Computed values

We ran r2SCAN+rVV10 on one Xe atom in amorphous SiOCN with 11 at.% H (Si₄₀O₄₀N₁₈C₁₀H₁₄ model) (static geometry at the minimum-energy site of one simulation cell, centre 2.95 Å from the closest atom of the guest-free glass, closest contact Xe···H = 2.97 Å) (remark: the glass is a bond-switching model) and found that its highest harmonic vibrational wavenumber of the guest in the rigid glass is 40 cm-1, its 2nd highest harmonic frequency of the guest (host atoms fixed) is 30 cm-1 and its harmonic wavenumber ν̃ of the 3rd highest guest mode in a rigid glass matrix is 10 cm-1.
We ran r2SCAN+rVV10 on one Xe atom in fluorosilicate glass (SiOF) with 7% F (modelled as Si36F8O68) (at one cell's lowest site, centred 3.3 Å from the nearest atom of the undisturbed glass, closest contact Xe to F 3.36 Å, at rest) (remark: the glass is a bond-switching model) and found that its highest harmonic vibrational wavenumber of the guest in the rigid glass is 50 cm-1, its 2nd highest harmonic frequency of the guest (host atoms fixed) is 40 cm-1 and its harmonic wavenumber ν̃ of the 3rd highest guest mode in a rigid glass matrix is 30 cm-1.
When one HF molecule in amorphous SiOC (9 at.% C, no H, modeled as Si₄₂C₁₀O₆₄) (at the saddle point of the hop through one cell's limiting aperture, a ring window of 7 Si and 7 O atoms, centered 2.3 Å from the closest atom of the undeformed glass, nearest contact H–O 1.57 Å) is calculated with r2SCAN+rVV10 (remark: the glass is a bond-switching model; for the intact gas, which may also react with the glass), the highest harmonic vibrational wavenumber of the guest in the rigid glass is 3460 cm-1, the 2nd highest harmonic frequency of the guest (host atoms fixed) is 840 cm-1, the harmonic wavenumber ν̃ of the 3rd highest guest mode in a rigid glass matrix is 680 cm-1, the rigid-host harmonic frequency ω of guest mode 4 (in descending order of frequency) is 290 cm-1 and the rigid-host harmonic frequency ω of guest mode 5 (in descending order of frequency) is 170 cm-1.
We ran r2SCAN+rVV10 on one CO2 molecule in a-Si:H (10% H, H₁₂Si₁₀₈ cell) (transition state at the bottleneck of one cell, ring of 16 Si atoms, centered 1.52 Å from the nearest atom of the unperturbed glass, shortest contact C–H 1.97 Å) (remark: a learned potential made the glass; for the intact gas, which may also react with the glass) and found that its rigid-host harmonic frequency ω of guest mode 7 (in descending order of frequency) is 170 cm-1 and its rigid-host harmonic frequency ω of guest mode 8 (in descending order of frequency) is 130 cm-1.
When one He atom in organosilicate glass (SiCOH) with CH2 as a quarter of its bridges (modelled as Si32C16O48H32) (at one cell's lowest site, centred 2.57 Å from the nearest atom of the undisturbed glass, closest contact He to H 2.59 Å, at rest) is calculated with r2SCAN+rVV10 (remark: the glass is a bond-switching model), the highest harmonic vibrational wavenumber of the guest in the rigid glass is 140 cm-1 and the 2nd highest harmonic frequency of the guest (host atoms fixed) is 80 cm-1.
We ran r2SCAN+rVV10 on one N2 molecule in organosilicate glass (SiCOH) with CH3/Si = 2/3 (Si₂₇C₁₈O₄₅H₅₄ model) (static geometry at the minimum-energy site of one simulation cell, centre 2.66 Å from the closest atom of the guest-free glass, closest contact N···H = 2.67 Å) (remark: the glass is a bond-switching model) and found that its highest harmonic vibrational wavenumber of the guest in the rigid glass is 2490 cm-1, its 2nd highest harmonic frequency of the guest (host atoms fixed) is 110 cm-1, its harmonic wavenumber ν̃ of the 3rd highest guest mode in a rigid glass matrix is 100 cm-1, its rigid-host harmonic frequency ω of guest mode 4 (in descending order of frequency) is 90 cm-1, its rigid-host harmonic frequency ω of guest mode 5 (in descending order of frequency) is 90 cm-1 and its rigid-host harmonic frequency ω of guest mode 6 (in descending order of frequency) is 40 cm-1.
We ran r2SCAN+rVV10 on one Cl2 molecule in densified amorphous SiO2 (at one cell's bottleneck, in a ring of 10 Si and 10 O atoms, centred 2.14 Å from the nearest atom of the undisturbed glass, closest contact Cl to O 2.39 Å, at the transition state) (remark: the glass is a bond-switching model; for the intact gas, which may also react with the glass) and found that its highest harmonic vibrational wavenumber of the guest in the rigid glass is 540 cm-1, its 2nd highest harmonic frequency of the guest (host atoms fixed) is 290 cm-1, its harmonic wavenumber ν̃ of the 3rd highest guest mode in a rigid glass matrix is 220 cm-1, its rigid-host harmonic frequency ω of guest mode 4 (in descending order of frequency) is 200 cm-1 and its rigid-host harmonic frequency ω of guest mode 5 (in descending order of frequency) is 150 cm-1.
We ran r2SCAN+rVV10 on one HCl molecule in amorphous Si4O5N2 (at one cell's lowest site, centred 2.76 Å from the nearest atom of the undisturbed glass, closest contact H to O 1.61 Å, at rest) (remark: a learned potential made the glass; for the intact gas, which may also react with the glass) and found that its highest harmonic vibrational wavenumber of the guest in the rigid glass is 2350 cm-1, its 2nd highest harmonic frequency of the guest (host atoms fixed) is 660 cm-1, its harmonic wavenumber ν̃ of the 3rd highest guest mode in a rigid glass matrix is 570 cm-1, its rigid-host harmonic frequency ω of guest mode 4 (in descending order of frequency) is 190 cm-1, its rigid-host harmonic frequency ω of guest mode 5 (in descending order of frequency) is 140 cm-1 and its rigid-host harmonic frequency ω of guest mode 6 (in descending order of frequency) is 80 cm-1.
We ran r2SCAN+rVV10 on one N2 molecule in HfO₂ (amorphous) (static geometry at the minimum-energy site of one simulation cell, centre 2.47 Å from the closest atom of the guest-free glass, closest contact N···O = 2.50 Å) (remark: a learned potential made the glass; for the intact gas, which may also react with the glass) and found that its highest harmonic vibrational wavenumber of the guest in the rigid glass is 2460 cm-1, its 2nd highest harmonic frequency of the guest (host atoms fixed) is 330 cm-1, its harmonic wavenumber ν̃ of the 3rd highest guest mode in a rigid glass matrix is 290 cm-1, its rigid-host harmonic frequency ω of guest mode 4 (in descending order of frequency) is 260 cm-1, its rigid-host harmonic frequency ω of guest mode 5 (in descending order of frequency) is 210 cm-1 and its rigid-host harmonic frequency ω of guest mode 6 (in descending order of frequency) is 150 cm-1.
We ran r2SCAN+rVV10 on one CO2 molecule in Si₃₂P₄O₇₄ model of phosphosilicate glass with one phosphorus atom per eight silicon atoms (static geometry at the minimum-energy site of one simulation cell, centre 2.7 Å from the closest atom of the guest-free glass, closest contact C···O = 2.86 Å) (remark: the glass is a bond-switching model; bonds of the glass change) and found that its highest harmonic vibrational wavenumber of the guest in the rigid glass is 2410 cm-1, its 2nd highest harmonic frequency of the guest (host atoms fixed) is 1350 cm-1, its harmonic wavenumber ν̃ of the 3rd highest guest mode in a rigid glass matrix is 640 cm-1, its rigid-host harmonic frequency ω of guest mode 4 (in descending order of frequency) is 640 cm-1, its rigid-host harmonic frequency ω of guest mode 5 (in descending order of frequency) is 150 cm-1 and its rigid-host harmonic frequency ω of guest mode 6 (in descending order of frequency) is 120 cm-1.
We ran r2SCAN+rVV10 on one H2 molecule in a-SiOₓ (x = 1.75, Si₄₀O₇₀ model) (at the saddle point of the hop through one cell's limiting aperture, a ring window of 10 Si and 9 O atoms, centered 2.15 Å from the closest atom of the undeformed glass, nearest contact H–O 2.30 Å) (remark: the glass is a bond-switching model) and found that its highest harmonic vibrational wavenumber of the guest in the rigid glass is 4450 cm-1, its 2nd highest harmonic frequency of the guest (host atoms fixed) is 740 cm-1, its harmonic wavenumber ν̃ of the 3rd highest guest mode in a rigid glass matrix is 460 cm-1, its rigid-host harmonic frequency ω of guest mode 4 (in descending order of frequency) is 390 cm-1 and its rigid-host harmonic frequency ω of guest mode 5 (in descending order of frequency) is 280 cm-1.
We ran r2SCAN+rVV10 on one Xe atom in amorphous carbon-doped silicon oxide (SiCOH) with a methyl/Si molar ratio of unity (represented by Si₂₂C₂₂O₃₃H₆₆) (saddle point at a single cell's diffusion bottleneck, whose center is 0.87 Å from the closest atom of the guest-free glass, closest contact d(Xe–H) = 2.90 Å) (remark: the glass is a bond-switching model; a lower path may be missing) and found that its highest harmonic vibrational wavenumber of the guest in the rigid glass is 80 cm-1 and its 2nd highest harmonic frequency of the guest (host atoms fixed) is 70 cm-1.
When one Ar atom in HfSiO₄ (amorphous) (saddle point at the diffusion bottleneck in one simulation cell, ring of 3 Hf + 2 Si + 5 O, center 2.04 Å from the nearest unperturbed host atom, closest contact d(Ar–O) = 2.58 Å) is calculated with r2SCAN+rVV10 (remark: a learned potential made the glass), the highest harmonic vibrational wavenumber of the guest in the rigid glass is 280 cm-1 and the 2nd highest harmonic frequency of the guest (host atoms fixed) is 260 cm-1.
When one CO2 molecule in hydrogenated amorphous carbon with 36 atomic percent hydrogen (simulated as C₉₆H₅₄) (static geometry at the minimum-energy site of one simulation cell, centre 2.8 Å from the closest atom of the guest-free glass, closest contact O···H = 2.45 Å) is calculated with r2SCAN+rVV10 (remark: the glass is a bond-switching model; for the intact gas, which may also react with the glass), the rigid-host harmonic frequency ω of guest mode 7 (in descending order of frequency) is 70 cm-1, the rigid-host harmonic frequency ω of guest mode 8 (in descending order of frequency) is 60 cm-1 and the rigid-host harmonic frequency ω of guest mode 9 (in descending order of frequency) is 60 cm-1.
We ran r2SCAN+rVV10 on one H2O molecule in Si₂₈B₆P₄O₇₅ glass (a borophosphosilicate with Si, B and P in the atomic proportions 14:3:2) (static geometry at the minimum-energy site of one simulation cell, centre 1.99 Å from the closest atom of the guest-free glass, closest contact H···O = 1.54 Å) (remark: the glass is a bond-switching model) and found that its rigid-host harmonic frequency ω of guest mode 7 (in descending order of frequency) is 490 cm-1, its rigid-host harmonic frequency ω of guest mode 8 (in descending order of frequency) is 310 cm-1 and its rigid-host harmonic frequency ω of guest mode 9 (in descending order of frequency) is 300 cm-1.
When one CH4 molecule in amorphous SiCN:H dielectric whose H atomic fraction is 39% (represented by Si₃₆N₂₂C₂₈H₅₄) (at the transition state in the bottleneck of one cell, centered 1.97 Å from the nearest atom of the unperturbed glass, shortest contact H···H 1.70 Å) is calculated with r2SCAN+rVV10 (remark: the glass is a bond-switching model), the rigid-host harmonic frequency ω of guest mode 13 (in descending order of frequency) is 280 cm-1 and the rigid-host harmonic frequency ω of guest mode 14 (in descending order of frequency) is 230 cm-1.
When one Ne atom in amorphous SiBCN with 8 at.% H (Si₂₈B₂₄N₅₄C₈H₁₀ model) (saddle point at the diffusion bottleneck in one simulation cell, ring of 4 Si + 3 B + 7 N, center 1.85 Å from the nearest unperturbed host atom, closest contact d(Ne–N) = 2.25 Å) is calculated with r2SCAN+rVV10 (remark: the glass is a bond-switching model), the highest harmonic vibrational wavenumber of the guest in the rigid glass is 440 cm-1 and the 2nd highest harmonic frequency of the guest (host atoms fixed) is 230 cm-1.
We ran r2SCAN+rVV10 on one H2O molecule in amorphous Si2N2O (at one cell's bottleneck, centred 1.94 Å from the nearest atom of the undisturbed glass, closest contact H to O 1.62 Å, at the transition state) (remark: a learned potential made the glass; for the intact gas, which may also react with the glass; the gas reacts beyond the saddle) and found that its highest harmonic vibrational wavenumber of the guest in the rigid glass is 3310 cm-1, its 2nd highest harmonic frequency of the guest (host atoms fixed) is 3140 cm-1, its harmonic wavenumber ν̃ of the 3rd highest guest mode in a rigid glass matrix is 1700 cm-1, its rigid-host harmonic frequency ω of guest mode 4 (in descending order of frequency) is 1070 cm-1, its rigid-host harmonic frequency ω of guest mode 5 (in descending order of frequency) is 820 cm-1 and its rigid-host harmonic frequency ω of guest mode 6 (in descending order of frequency) is 700 cm-1.
We ran r2SCAN+rVV10 on one Xe atom in OSG network (SiCOH) of composition Si₃₀C₁₀O₅₅H₃₀ with a third as many CH3 groups as silicon atoms (saddle point at a single cell's diffusion bottleneck, whose center is 1.43 Å from the closest atom of the guest-free glass, closest contact d(Xe–H) = 2.93 Å) (remark: the glass is a bond-switching model; the top is approximate, as no saddle converged) and found that its highest harmonic vibrational wavenumber of the guest in the rigid glass is 80 cm-1 and its 2nd highest harmonic frequency of the guest (host atoms fixed) is 40 cm-1.
We ran r2SCAN+rVV10 on one CO2 molecule in amorphous SiC:H dielectric whose H atomic fraction is 42% (represented by Si₄₀C₄₄H₆₀) (static geometry at the minimum-energy site of one simulation cell, centre 2.15 Å from the closest atom of the guest-free glass, closest contact O···H = 2.11 Å) (remark: the glass is a bond-switching model; for the intact gas, which may also react with the glass) and found that its highest harmonic vibrational wavenumber of the guest in the rigid glass is 2400 cm-1, its 2nd highest harmonic frequency of the guest (host atoms fixed) is 1350 cm-1, its harmonic wavenumber ν̃ of the 3rd highest guest mode in a rigid glass matrix is 620 cm-1, its rigid-host harmonic frequency ω of guest mode 4 (in descending order of frequency) is 560 cm-1, its rigid-host harmonic frequency ω of guest mode 5 (in descending order of frequency) is 180 cm-1 and its rigid-host harmonic frequency ω of guest mode 6 (in descending order of frequency) is 170 cm-1.
We ran r2SCAN+rVV10 on one H2 molecule in AlN (amorphous) (static geometry at the minimum-energy site of one simulation cell, centre 2.37 Å from the closest atom of the guest-free glass, closest contact H···N = 2.21 Å) (remark: a learned potential made the glass; for the intact gas, which may also react with the glass) and found that its highest harmonic vibrational wavenumber of the guest in the rigid glass is 4100 cm-1, its 2nd highest harmonic frequency of the guest (host atoms fixed) is 790 cm-1, its harmonic wavenumber ν̃ of the 3rd highest guest mode in a rigid glass matrix is 550 cm-1, its rigid-host harmonic frequency ω of guest mode 4 (in descending order of frequency) is 460 cm-1, its rigid-host harmonic frequency ω of guest mode 5 (in descending order of frequency) is 400 cm-1 and its rigid-host harmonic frequency ω of guest mode 6 (in descending order of frequency) is 210 cm-1.
When one He atom in Ta₂O₅ (amorphous) (at the saddle point of the hop through one cell's limiting aperture, a ring window of 6 Ta and 6 O atoms, centered 1.83 Å from the closest atom of the undeformed glass, nearest contact He–O 2.04 Å) is calculated with r2SCAN+rVV10 (remark: a learned potential made the glass), the highest harmonic vibrational wavenumber of the guest in the rigid glass is 730 cm-1 and the 2nd highest harmonic frequency of the guest (host atoms fixed) is 490 cm-1.
When one He atom in Nb₂O₅ (amorphous) (at the saddle point of the hop through one cell's limiting aperture, a ring window of 6 Nb and 6 O atoms, centered 1.95 Å from the closest atom of the undeformed glass, nearest contact He–O 2.25 Å) is calculated with r2SCAN+rVV10 (remark: a learned potential made the glass), the highest harmonic vibrational wavenumber of the guest in the rigid glass is 550 cm-1 and the 2nd highest harmonic frequency of the guest (host atoms fixed) is 400 cm-1.
When one Ne atom in hydrogenated amorphous silicon nitride (a-SiN:H, 20 at.% H, Si₄₄N₆₂H₂₆ supercell) (static geometry at the minimum-energy site of one simulation cell, centre 2.94 Å from the closest atom of the guest-free glass, closest contact Ne···H = 2.94 Å) is calculated with r2SCAN+rVV10 (remark: the glass is a bond-switching model), the highest harmonic vibrational wavenumber of the guest in the rigid glass is 60 cm-1 and the 2nd highest harmonic frequency of the guest (host atoms fixed) is 30 cm-1.